| Compound | Symmetry | System | Theory | Lowest q = 0 optical phonon frequency ν_opt (minus sign if imaginary) [cm⁻¹] |
|---|---|---|---|---|
| Nb2C | P-3m1 | +0.5% biaxial strain in the (0001) plane | MACE-MPA-0 (machine-learned potential) | 151.5 |
| tetragonal ThRu2Ge2 | I4/mmm | +1.6% uniaxial strain along [110], other dimensions held | PBEsol | 85.94 |
| cubic Al4SbAs3 | P-43m | +1.5% biaxial strain in the (001) plane | MACE-MPA-0+D3(BJ) (machine-learned potential) | 84.95 |
| orthorhombic HfSi2C3 | Cmc2_1 | - | PBEsol | 125.1 |